Simulation summary

HSE06 + SOC gives ZnS$_{0.3125}$Se$_{0.1875}$Te$_{0.5}$/GaAs (substrate: GaAs(110)) (remark: this method failed a lab check: barrier for electrons) an E$_{c}$(GaAs) - E$_{c}$(ZnS$_{0.3125}$Se$_{0.1875}$Te$_{0.5}$) of -0.446 eV.
HSE06 + SOC predicts that GaSb/In$_{0.5625}$Al$_{0.4375}$As$_{0.6875}$Sb$_{0.3125}$ (substrate: GaSb(001)) has an E$_{c}$(In$_{0.5625}$Al$_{0.4375}$As$_{0.6875}$Sb$_{0.3125}$) - E$_{c}$(GaSb) of -0.250 eV, an E$_{v}$(GaSb) - E$_{v}$(In$_{0.5625}$Al$_{0.4375}$As$_{0.6875}$Sb$_{0.3125}$) of 0.507 eV, a calculated E$_{g}$(GaSb) of 0.589 eV and a calculated E$_{g}$(In$_{0.5625}$Al$_{0.4375}$As$_{0.6875}$Sb$_{0.3125}$) of 0.846 eV.
HSE06 + SOC predicts that In$_{0.375}$Ga$_{0.625}$Sb/In$_{0.1875}$Al$_{0.3125}$Ga$_{0.5}$As$_{0.125}$Sb$_{0.875}$ (substrate: GaSb(001)) has an E$_{c}$(In$_{0.1875}$Al$_{0.3125}$Ga$_{0.5}$As$_{0.125}$Sb$_{0.875}$) - E$_{c}$(In$_{0.375}$Ga$_{0.625}$Sb) of 0.261 eV, an E$_{v}$(In$_{0.375}$Ga$_{0.625}$Sb) - E$_{v}$(In$_{0.1875}$Al$_{0.3125}$Ga$_{0.5}$As$_{0.125}$Sb$_{0.875}$) of 0.291 eV, a calculated E$_{g}$(In$_{0.375}$Ga$_{0.625}$Sb) of 0.329 eV and a calculated E$_{g}$(In$_{0.1875}$Al$_{0.3125}$Ga$_{0.5}$As$_{0.125}$Sb$_{0.875}$) of 0.881 eV.
HSE06 + SOC predicts that ZnS/MgS on ZnS0.5Se0.5(001) has an E$_{c}$(MgS) - E$_{c}$(ZnS) of 0.328 eV, an E$_{v}$(ZnS) - E$_{v}$(MgS) of 1.04 eV, a calculated E$_{g}$(ZnS) of 3.18 eV and a calculated E$_{g}$(MgS) of 4.55 eV.
HSE06 + SOC predicts that GaP/In$_{0.25}$Al$_{0.3125}$Ga$_{0.4375}$As$_{0.0625}$P$_{0.9375}$ (substrate: GaP(001)) has an E$_{c}$(In$_{0.25}$Al$_{0.3125}$Ga$_{0.4375}$As$_{0.0625}$P$_{0.9375}$) - E$_{c}$(GaP) of -0.256 eV, an E$_{v}$(GaP) - E$_{v}$(In$_{0.25}$Al$_{0.3125}$Ga$_{0.4375}$As$_{0.0625}$P$_{0.9375}$) of -0.0276 eV, a calculated E$_{g}$(GaP) of 2.22 eV and a calculated E$_{g}$(In$_{0.25}$Al$_{0.3125}$Ga$_{0.4375}$As$_{0.0625}$P$_{0.9375}$) of 1.93 eV.
HSE06 + SOC gives Si/Si$_{0.96875}$Sn$_{0.03125}$ (substrate: Si(001)) an E$_{c}$(Si$_{0.96875}$Sn$_{0.03125}$) - E$_{c}$(Si) of -0.0109 eV, an E$_{v}$(Si) - E$_{v}$(Si$_{0.96875}$Sn$_{0.03125}$) of -0.141 eV, a calculated E$_{g}$(Si) of 1.12 eV and a calculated E$_{g}$(Si$_{0.96875}$Sn$_{0.03125}$) of 0.971 eV.
HSE06 + SOC gives Si$_{0.53125}$Ge$_{0.34375}$Sn$_{0.125}$/Si$_{0.03125}$Ge$_{0.96875}$ (substrate: Si$_{0.5}$Ge$_{0.5}$(110)) an E$_{c}$(Si$_{0.03125}$Ge$_{0.96875}$) - E$_{c}$(Si$_{0.53125}$Ge$_{0.34375}$Sn$_{0.125}$) of 0.282 eV, an E$_{v}$(Si$_{0.53125}$Ge$_{0.34375}$Sn$_{0.125}$) - E$_{v}$(Si$_{0.03125}$Ge$_{0.96875}$) of -0.210 eV, a calculated E$_{g}$(Si$_{0.53125}$Ge$_{0.34375}$Sn$_{0.125}$) of 0.525 eV and a calculated E$_{g}$(Si$_{0.03125}$Ge$_{0.96875}$) of 0.597 eV.
HSE06 + SOC gives Hg$_{0.5625}$Mg$_{0.4375}$Se$_{0.1875}$Te$_{0.8125}$/MgS$_{0.3125}$Se$_{0.125}$Te$_{0.5625}$ (substrate: MgSe$_{0.1875}$Te$_{0.8125}$(001)) an E$_{c}$(MgS$_{0.3125}$Se$_{0.125}$Te$_{0.5625}$) - E$_{c}$(Hg$_{0.5625}$Mg$_{0.4375}$Se$_{0.1875}$Te$_{0.8125}$) of 1.20 eV, an E$_{v}$(Hg$_{0.5625}$Mg$_{0.4375}$Se$_{0.1875}$Te$_{0.8125}$) - E$_{v}$(MgS$_{0.3125}$Se$_{0.125}$Te$_{0.5625}$) of 0.676 eV, a calculated E$_{g}$(Hg$_{0.5625}$Mg$_{0.4375}$Se$_{0.1875}$Te$_{0.8125}$) of 0.943 eV and a calculated E$_{g}$(MgS$_{0.3125}$Se$_{0.125}$Te$_{0.5625}$) of 2.81 eV.
HSE06 + SOC predicts that AlAs/Al$_{0.875}$Ga$_{0.125}$As$_{0.875}$Sb$_{0.125}$ (substrate: GaAs(001)) has an E$_{c}$(Al$_{0.875}$Ga$_{0.125}$As$_{0.875}$Sb$_{0.125}$) - E$_{c}$(AlAs) of 0.00830 eV, an E$_{v}$(AlAs) - E$_{v}$(Al$_{0.875}$Ga$_{0.125}$As$_{0.875}$Sb$_{0.125}$) of -0.359 eV, a calculated E$_{g}$(AlAs) of 1.97 eV and a calculated E$_{g}$(Al$_{0.875}$Ga$_{0.125}$As$_{0.875}$Sb$_{0.125}$) of 1.62 eV.
HSE06 + SOC gives Hg$_{0.625}$Mg$_{0.375}$Te/CdTe (substrate: Hg$_{0.625}$Mg$_{0.375}$Te(001)) an E$_{c}$(CdTe) - E$_{c}$(Hg$_{0.625}$Mg$_{0.375}$Te) of 0.399 eV, an E$_{v}$(Hg$_{0.625}$Mg$_{0.375}$Te) - E$_{v}$(CdTe) of 0.0825 eV, a calculated E$_{g}$(Hg$_{0.625}$Mg$_{0.375}$Te) of 0.784 eV and a calculated E$_{g}$(CdTe) of 1.26 eV.
HSE06 + SOC gives ZnSe$_{0.25}$Te$_{0.75}$/MgS$_{0.1875}$Se$_{0.8125}$ (substrate: ZnSe$_{0.25}$Te$_{0.75}$(001)) an E$_{c}$(MgS$_{0.1875}$Se$_{0.8125}$) - E$_{c}$(ZnSe$_{0.25}$Te$_{0.75}$) of 0.0118 eV, an E$_{v}$(ZnSe$_{0.25}$Te$_{0.75}$) - E$_{v}$(MgS$_{0.1875}$Se$_{0.8125}$) of 1.65 eV, a calculated E$_{g}$(ZnSe$_{0.25}$Te$_{0.75}$) of 1.87 eV and a calculated E$_{g}$(MgS$_{0.1875}$Se$_{0.8125}$) of 3.52 eV.
HSE06 + SOC gives In$_{0.1875}$Al$_{0.125}$Ga$_{0.6875}$As$_{0.375}$P$_{0.625}$/GaAs$_{0.5625}$P$_{0.4375}$ (substrate: GaAs(001)) an E$_{c}$(GaAs$_{0.5625}$P$_{0.4375}$) - E$_{c}$(In$_{0.1875}$Al$_{0.125}$Ga$_{0.6875}$As$_{0.375}$P$_{0.625}$) of 0.00517 eV, an E$_{v}$(In$_{0.1875}$Al$_{0.125}$Ga$_{0.6875}$As$_{0.375}$P$_{0.625}$) - E$_{v}$(GaAs$_{0.5625}$P$_{0.4375}$) of -0.152 eV, a calculated E$_{g}$(In$_{0.1875}$Al$_{0.125}$Ga$_{0.6875}$As$_{0.375}$P$_{0.625}$) of 1.82 eV and a calculated E$_{g}$(GaAs$_{0.5625}$P$_{0.4375}$) of 1.67 eV.
HSE06 + SOC gives Al$_{0.3125}$Ga$_{0.6875}$As/AlAs$_{0.5}$P$_{0.5}$ (substrate: GaAs(001)) an E$_{c}$(AlAs$_{0.5}$P$_{0.5}$) - E$_{c}$(Al$_{0.3125}$Ga$_{0.6875}$As) of -0.376 eV, an E$_{v}$(Al$_{0.3125}$Ga$_{0.6875}$As) - E$_{v}$(AlAs$_{0.5}$P$_{0.5}$) of 0.581 eV, a calculated E$_{g}$(Al$_{0.3125}$Ga$_{0.6875}$As) of 1.72 eV and a calculated E$_{g}$(AlAs$_{0.5}$P$_{0.5}$) of 1.92 eV.
a dielectric-dependent hybrid + SOC gives La$_{0.5}$Bi$_{0.5}$LuO$_{3}$/LaLuO$_{3}$ (substrate: La$_{0.5}$Bi$_{0.5}$LuO$_{3}$(001)) (remark: this method failed a lab check: barrier for electrons) an E$_{c}$(LaLuO$_{3}$) - E$_{c}$(La$_{0.5}$Bi$_{0.5}$LuO$_{3}$) of 2.23 eV.
HSE06 + SOC predicts that Al0.75Ga0.25As/Al0.0625Ga0.9375As on GaAs(001) has an E$_{c}$(Al$_{0.0625}$Ga$_{0.9375}$As) - E$_{c}$(Al$_{0.75}$Ga$_{0.25}$As) of -0.190 eV, an E$_{v}$(Al$_{0.75}$Ga$_{0.25}$As) - E$_{v}$(Al$_{0.0625}$Ga$_{0.9375}$As) of -0.397 eV, a calculated E$_{g}$(Al$_{0.75}$Ga$_{0.25}$As) of 1.96 eV and a calculated E$_{g}$(Al$_{0.0625}$Ga$_{0.9375}$As) of 1.37 eV.
HSE06 + SOC predicts that GaAs$_{0.25}$Sb$_{0.75}$/Al$_{0.4375}$Ga$_{0.5625}$As$_{0.4375}$Sb$_{0.5625}$ (substrate: GaSb(001)) has an E$_{c}$(Al$_{0.4375}$Ga$_{0.5625}$As$_{0.4375}$Sb$_{0.5625}$) - E$_{c}$(GaAs$_{0.25}$Sb$_{0.75}$) of 0.291 eV, an E$_{v}$(GaAs$_{0.25}$Sb$_{0.75}$) - E$_{v}$(Al$_{0.4375}$Ga$_{0.5625}$As$_{0.4375}$Sb$_{0.5625}$) of 0.248 eV, a calculated E$_{g}$(GaAs$_{0.25}$Sb$_{0.75}$) of 0.325 eV and a calculated E$_{g}$(Al$_{0.4375}$Ga$_{0.5625}$As$_{0.4375}$Sb$_{0.5625}$) of 0.864 eV.
HSE06 + SOC gives In$_{0.75}$Al$_{0.0625}$Ga$_{0.1875}$As/In$_{0.9375}$Ga$_{0.0625}$As$_{0.3125}$P$_{0.6875}$ (substrate: InP(001)) an E$_{c}$(In$_{0.9375}$Ga$_{0.0625}$As$_{0.3125}$P$_{0.6875}$) - E$_{c}$(In$_{0.75}$Al$_{0.0625}$Ga$_{0.1875}$As) of 0.193 eV, an E$_{v}$(In$_{0.75}$Al$_{0.0625}$Ga$_{0.1875}$As) - E$_{v}$(In$_{0.9375}$Ga$_{0.0625}$As$_{0.3125}$P$_{0.6875}$) of 0.287 eV, a calculated E$_{g}$(In$_{0.75}$Al$_{0.0625}$Ga$_{0.1875}$As) of 0.558 eV and a calculated E$_{g}$(In$_{0.9375}$Ga$_{0.0625}$As$_{0.3125}$P$_{0.6875}$) of 1.04 eV.
HSE06 + SOC predicts that Hg0.3125Zn0.6875Se0.375Te0.625/ZnTe on ZnTe(110) has an E$_{c}$(ZnTe) - E$_{c}$(Hg$_{0.3125}$Zn$_{0.6875}$Se$_{0.375}$Te$_{0.625}$) of 1.02 eV, an E$_{v}$(Hg$_{0.3125}$Zn$_{0.6875}$Se$_{0.375}$Te$_{0.625}$) - E$_{v}$(ZnTe) of -0.00676 eV, a calculated E$_{g}$(Hg$_{0.3125}$Zn$_{0.6875}$Se$_{0.375}$Te$_{0.625}$) of 0.971 eV and a calculated E$_{g}$(ZnTe) of 1.99 eV.
a dielectric-dependent hybrid + SOC gives K$_{0.5}$Na$_{0.5}$TaO$_{3}$/CaHfO$_{3}$ (substrate: K$_{0.5}$Na$_{0.5}$TaO$_{3}$(001)) (remark: this method failed a lab check: barrier for electrons) an E$_{c}$(CaHfO$_{3}$) - E$_{c}$(K$_{0.5}$Na$_{0.5}$TaO$_{3}$) of 2.66 eV.
a dielectric-dependent hybrid + SOC gives BaTiO3/SrTiO3 on SrTiO3(001) (remark: this method failed a lab check: barrier for electrons) an E$_{c}$(SrTiO$_{3}$) - E$_{c}$(BaTiO$_{3}$) of 0.174 eV.
HSE06 + SOC gives AlAs$_{0.875}$P$_{0.125}$/In$_{0.875}$Ga$_{0.125}$P (substrate: AlAs(001)) an E$_{c}$(In$_{0.875}$Ga$_{0.125}$P) - E$_{c}$(AlAs$_{0.875}$P$_{0.125}$) of -0.225 eV, an E$_{v}$(AlAs$_{0.875}$P$_{0.125}$) - E$_{v}$(In$_{0.875}$Ga$_{0.125}$P) of -0.237 eV, a calculated E$_{g}$(AlAs$_{0.875}$P$_{0.125}$) of 1.95 eV and a calculated E$_{g}$(In$_{0.875}$Ga$_{0.125}$P) of 1.49 eV.
HSE06 + SOC gives In$_{0.625}$Al$_{0.0625}$Ga$_{0.3125}$P/GaAs (substrate: GaAs(001)) an E$_{c}$(GaAs) - E$_{c}$(In$_{0.625}$Al$_{0.0625}$Ga$_{0.3125}$P) of -0.0839 eV, an E$_{v}$(In$_{0.625}$Al$_{0.0625}$Ga$_{0.3125}$P) - E$_{v}$(GaAs) of -0.449 eV, a calculated E$_{g}$(In$_{0.625}$Al$_{0.0625}$Ga$_{0.3125}$P) of 1.84 eV and a calculated E$_{g}$(GaAs) of 1.30 eV.
HSE06 + SOC predicts that In$_{0.9375}$Al$_{0.0625}$As$_{0.875}$Sb$_{0.125}$/In$_{0.25}$Al$_{0.5}$Ga$_{0.25}$As$_{0.4375}$Sb$_{0.5625}$ (substrate: In$_{0.6875}$Ga$_{0.3125}$As(001)) has an E$_{c}$(In$_{0.25}$Al$_{0.5}$Ga$_{0.25}$As$_{0.4375}$Sb$_{0.5625}$) - E$_{c}$(In$_{0.9375}$Al$_{0.0625}$As$_{0.875}$Sb$_{0.125}$) of 0.911 eV, an E$_{v}$(In$_{0.9375}$Al$_{0.0625}$As$_{0.875}$Sb$_{0.125}$) - E$_{v}$(In$_{0.25}$Al$_{0.5}$Ga$_{0.25}$As$_{0.4375}$Sb$_{0.5625}$) of -0.0349 eV, a calculated E$_{g}$(In$_{0.9375}$Al$_{0.0625}$As$_{0.875}$Sb$_{0.125}$) of 0.257 eV and a calculated E$_{g}$(In$_{0.25}$Al$_{0.5}$Ga$_{0.25}$As$_{0.4375}$Sb$_{0.5625}$) of 1.13 eV.
HSE06 + SOC gives AlSb/GaAs$_{0.0625}$Sb$_{0.9375}$ (substrate: InAs(110)) an E$_{c}$(GaAs$_{0.0625}$Sb$_{0.9375}$) - E$_{c}$(AlSb) of -0.442 eV, an E$_{v}$(AlSb) - E$_{v}$(GaAs$_{0.0625}$Sb$_{0.9375}$) of -0.376 eV, a calculated E$_{g}$(AlSb) of 1.36 eV and a calculated E$_{g}$(GaAs$_{0.0625}$Sb$_{0.9375}$) of 0.544 eV.